Simulation summary

With optB88-vdW, we obtain for Ta2W4CN5 (P3m1) a DOS near E_F (about ±0.4 eV) of 0.344 states/eV per atom.